Computed values

When SnSb (P6/mmm) is calculated with WC, the density of states within about 0.2 eV of the Fermi level is 0.525 states/eV per atom and the mean Fermi velocity is 13.35 10⁵ m/s.